(101) WGe2 surface (I4/mmm), 15.3 Å thick layer | HSEsol | calculated bandgap energy 0.00 eV
B5P2AsSb2 (C2) | HISS | calculated bandgap energy 1.99 eV
PtPd (P-6m2), (11-20) surface, 6.8 Å film | HLE17 | calculated bandgap energy 0.00 eV
Au7Ag3 (C2/m) | vdW-DF | calculated bandgap energy 0.00 eV
Mg2Ir3Sb (P-3m1), (10-10) surface, 15.3 Å film | DFT (PBEsol) | calculated bandgap energy 0.00 eV
Pt2Ni8Ga (C2/m) | HSEsol | calculated bandgap energy 0.00 eV
SrCaGe (P4/nmm) | HSE06 hybrid DFT | calculated bandgap energy 0.89 eV
NdCoSb2 (P4/nmm) | HSE06 hybrid DFT | calculated bandgap energy 0.00 eV
(111) Sc6In2N surface (Fm-3m), 5.1 Å thick layer | r2SCAN meta-GGA | calculated bandgap energy 0.00 eV
(100) BiInO3 surface (Pna21), 8.9 Å thick layer | HSE06 hybrid DFT | calculated bandgap energy 3.54 eV
(10-10) Sc3Pt2Sn3 surface (P-62m), 12.8 Å thick layer | r2SCAN meta-GGA | calculated bandgap energy 0.00 eV
(101) MgZr2As2 surface (P4/mbm), 12.8 Å thick layer | HSE06 hybrid DFT | calculated bandgap energy 0.00 eV
PdAuCu2In4Sn8 (C2/m) | DFT (PBEsol) | calculated bandgap energy 0.00 eV
(100) TiCu2 surface (Cmcm), 7.9 Å thick layer | WC | calculated bandgap energy 0.00 eV
(110) Hf4PdCu surface (P4/mmm), 6.7 Å thick layer | DFT (PBEsol) | calculated bandgap energy 0.00 eV
Ag2HgGeS3Te (Cm) | HSE06 hybrid DFT | calculated bandgap energy 0.83 eV